| Compound | Space group | System | Theory | Work function [eV] |
|---|---|---|---|---|
| (0 0 1) ordered CoGe$_{0.5}$Si$_{0.5}$ surface | P2$_1$, No. 4 | 8.9-Å-thick slab | DFT-PBE | 4.37 |
| HfWC | P3m1 | (11-20) surface, 6.2 Å film | DFT-PBE | 3.44 |